Simulation summary

- Cu(CF3C(O)CC(CF3)O)(vtms) adsorbed on Al/Cu-terminated θ-CuAl2(101), vtms: vinyltrimethylsilane, SiC5H12: rev-vdW-DF2 (remark: this method missed its lab check; a bond is so stretched that an adsorbate may be little more than its pieces) formation energy (against Cu(s), CH4(g), SiH4(g), H2O(g), HF(g) and H2(g)) 11.17 eV
- amorphous In-Ga-Zn oxide (In:Ga:Zn = 2:1:2), O atom (of a hydroxyl; neighbours Zn at 1.96 Å (which has 4 O), Zn at 1.96 Å (4 O), Zn at 2.19 Å (5 O); H at 0.978 Å; 0.98 Å from the defect) at interstitial H (charge +1; as a hydroxyl; nearest metals Zn at 2.4 Å, Zn at 2.5 Å, Zn at 2.5 Å, In at 2.6 Å and In at 3.0 Å): r2SCAN ΔSCF (remark: a learned potential made the glass; includes a lasting rearrangement of the glass; without the cell's charged background, about 0.2 eV higher per unit of positive charge) core-level O 1s binding-energy shift (relative to its element's mean in the defect-free film) 1.44 eV
- amorphous multicomponent oxide with In, Ga and Zn cations in a mole ratio of 1:3:6, Ga atom (bonded to 4 O; 2.60 Å from the defect) at interstitial H (charge -1; as a hydroxyl; nearest metals Zn at 2.3 Å, Zn at 2.4 Å, Ga at 2.6 Å, Zn at 2.6 Å and In at 3.0 Å): LAK on r2SCAN geometries (remark: such values missed their lab check; a learned potential made the glass; metals trap two of the electrons, and in HSE06 such forms are almost never as stable as charge +1; includes a lasting rearrangement of the glass) quadrupole coupling C_Q of ⁷¹Ga 14.0 MHz
- amorphous In-Zn-O with In:Zn = 1:3, Zn atom (bonded to 4 O; 3.12 Å from the defect) at two interstitial H from a split H2 (charge 0; as one H on metal and a hydroxyl; the metals nearest to either H are Zn at 1.6 Å, Zn at 2.3 Å, Zn at 2.4 Å, Zn at 2.4 Å and Zn at 2.6 Å): DFT-r2SCAN (remark: not checked against measurements; a learned potential made the glass; with the core hole its sign may differ) initial-state Zn 1s binding-energy shift (relative to its element's mean in the defect-free film) -0.24 eV, initial-state Zn 1s binding-energy shift (relative to the same atom without the defect) -0.20 eV
- aqueous cleavage of the In-O bond of In(OH)2(H2O)-OZn(OH)(H2O)2 (a cluster model of an oxide of In, Ga, Zn or Sn, such as IGZO or ITO) by oxalic acid, 1 M etchant, 3 more waters treated explicitly, bond from the metal to the incoming group forms first: ωB97M-V/SMD//B3LYP-D4 (remark: this method missed its lab check; the metal has fewer neighbors than in many solids, so may react far more easily than its film; the metal may hold too few waters; ωB97M-V's barriers on metals are below measured ones; forms with a further bridge, which can be much lower, were left out) Gibbs energy barrier at 25 °C (largest rise from the reactants or any minimum reached first) 51.4 kJ/mol, log10 of the Eyring rate per bond in s⁻¹ (25 °C, 1 mol/L of etchant) 3.8
- cation–anion co-doped tetragonal Hf$_{0.5}$Zr$_{0.5}$O$_{2}$ (P42/nmc) with Ga on 3.12% of cation sites and F on 1.56% of anion sites, fully relaxed, single Zr$_{16}$Hf$_{15}$GaO$_{63}$F SQS: r2SCAN+rVV10 mean bond length of Ga 1.886 Å, mean bond length of Zr 2.149 Å
- bilayer of boron phosphide on WSSe (S-W-Se from the bottom) midway between AbA Bc and AbA Ca stacking, bottom-up stacking notation, uppercase anions, strained into a commensurate 1×1 cell: optB86b-vdW (remark: not checked against measurements; sensitive to the choice of valence shells) energy relative to AbA Bc stacking 30.83 meV per unit cell, interlayer spacing between the facing atomic planes 3.555 Å
- SiCH3* → CH3* + Si* step on a η2-CuAl(001) slab with Al/Cu termination, Miller indices referred to axes b < c < a: harmonic transition-state theory on rev-vdW-DF2 (remark: this method missed its lab check on barriers) log10 of the forward rate constant in s⁻¹ (200 °C) 4.0, log10 of the forward rate constant in s⁻¹ (300 °C) 5.5, log10 of the forward rate constant in s⁻¹ (400 °C) 6.5, log10 of the backward rate constant in s⁻¹ (300 °C, per site at unit coverages) 3.7